IrCu3 (No. 221) was studied in r²SCAN, where its calculated band-gap energy equals 0.00 eV. wurtzite magnesium telluride (P = 3 GPa) was studied in sX-LDA, where its calculated band-gap energy equals 3.40 eV. Experiment gives MgTe (β, wurtzite, P63mc) at ambient pressure a band gap of 3.49 eV (direct).